DFT results

compound; symmetry; system; functional; remark; result
amorphous InGaZnO4; -; "Zn atom (bonded to 4 O; 3.36 Å from the defect) at interstitial H (charge -1; as H on metal; nearest metals Zn at 1.7 Å, Ga at 1.7 Å, Zn at 2.7 Å, Ga at 3.2 Å and Ga at 3.2 Å)"; HSE06 on r2SCAN geometries; "such values missed their lab check; a learned potential made the glass; usually not the lowest form at this charge"; ⁶⁷Zn NQCC (C_Q) -24.7 MHz
alpha-quartz SiO2; P3221; Mg on Si's site next to P on Si's site, charge 0, spin 1/2, about C1 symmetry, nucleus: Si with 4 O at 1.58 to 1.64 Å, 4.02 Å from the atom with the most spin; r2SCAN on HSE06 geometries; HSE06, which gave the structure, may spread the hole too far; integrated spin magnetization in the atom's Voronoi volume 0.000 electrons